DFT results

| compound | space group | method | formation enthalpy [eV/atom] |
|---|---|---|---|
| Tl2BaS2 | R-3m | DFT-r2SCAN | -1.2 |